First-principles data

[r2SCAN+rVV10] one Se atom on freestanding graphene with a single-ring hole passivated by 6 H atoms, one on each rim atom, at the transition state for permeation: net spin moment = 0.00 μB